Calculated properties

AlMeCl2 adsorbed on fluorinated α-Al2O3(0001), with 15.3 bridging F per nm² (intact molecule, surface coverage 0.73 nm^-2) was studied in RPBE-D3//r2SCAN+rVV10 (remark: not checked against measurements; counts from the monomer, though the vapour can be largely dimers), where its adsorption energy (negative if bound) equals -0.36 eV. the Hf precursor TDMAH adsorbed on a bare (111)-oriented Ni substrate (intact molecule, surface coverage 1.20 nm^-2) was studied in vdW-DF2 (remark: the same calculation in r2SCAN+rVV10 missed its lab check), where its adsorption energy (negative if bound) equals -1.50 eV. toluene adsorbed on bare Cu(111) (coverage 1.14 per nm², intact) was studied in r2SCAN+rVV10 (remark: this method missed its lab check), where its adsorption energy (negative if bound) equals -0.91 eV. Within optB88-vdW//rev-vdW-DF2, Ni(CO)4 adsorbed on the Ni/Si-terminated NiSi(111) surface (remark: the same calculation in rev-vdW-DF2 missed its lab check; some starts fell apart, so it may be short-lived) is found to have an adsorption energy (negative if bound) of -1.08 eV and a formation energy (against Ni(s), CH4(g), H2O(g) and H2(g)) of 6.69 eV. Within RPBE-D3//r2SCAN+rVV10, CoCp(CO)2 adsorbed on amorphous HfO2 with 6.7 OH per nm² (intact molecule, surface coverage 0.84 nm^-2) (remark: not checked against measurements; one small patch, and a learned potential made the glass) is found to have an adsorption energy (negative if bound) of -0.89 eV. Within RPA+rSE@PBEsol//r2SCAN+rVV10, CF2 adsorbed on α-cristobalite SiO2(101) with 2.4 OSiMe3 and 2.4 OH per nm² (coverage 0.61 per nm², intact) (remark: not checked against measurements; one of several forms of this termination; at best metastable, as a reacted form is lower in r2SCAN+rVV10) is found to have an adsorption energy (negative if bound) of -0.34 eV. Within rev-vdW-DF2, MoO2Br2* on the Si-terminated hexagonal MoSi2(10-11) surface (remark: this method missed its lab check) is found to have an adsorption energy (negative if bound) of -3.40 eV and a formation energy (against Mo(s), HBr(g), H2O(g) and H2(g)) of -4.04 eV. Within r2SCAN+rVV10//rev-vdW-DF2, N2 adsorbed on the Al-terminated θ-CuAl2(001) surface (remark: the same calculation in rev-vdW-DF2 missed its lab check; the surface itself rearranges) is found to have an adsorption energy (negative if bound) of -0.38 eV and a formation energy (against NH3(g) and H2(g)) of 1.61 eV.